Simulation summary

| Compound | Case | Theory | Remark | Core-level Ti 2p3/2 binding-energy shift (relative to the substrate's own line) [eV] | Final-state (screening) part of the Ti 2p3/2 shift (relative to the substrate's own line) [eV] |
|---|---|---|---|---|---|
| clean anatase TiO2(101) | surface Ti atom (bonded to 5 O, and to F of the adsorbate; 0.6 Å below the adsorbate-free surface's top heavy atom) beside reacted ClF3 (split into ClF2 (on O) and F (on Ti)), θ = 0.86 nm⁻² | r²SCAN ΔSCF on r²SCAN+rVV10 geometries | its lab check passed, but had no case like this; other products may be lower; less sure, as electrons probably drifted into a level that the hole pulls down; less sure for a transition metal in a compound | 0.33 | 0.16 |